Computed values

At the BEEF-vdW level, a neutral vacant S site (Vac_S) in gersdorffite-P213 (NiAsS) (24-atom supercell, elemental reference states) shows an energy of formation of 1.76 eV. According to rVV10, a neutral vacant Se site (Vac_Se) (next to 1 Sn and 2 Ta) in S4 Se2 Sn2 Ta1 (space group P1) (36-atom supercell, elemental reference states) has an energy of formation of 1.36 eV. At the PBEsol level, a neutral V vacancy in ScVO4 (space group P2/c) (48-atom cell, from the pure elements) shows an energy of formation of 15.49 eV. According to PBEsol, a neutral Ag-on-Rh antisite (Ag_Rh) (site 2 of 3) in Ag1 Rh4 Sn3 Sr2 (space group P-4m2) (30-atom supercell, elemental reference states) has an energy of formation of 0.94 eV.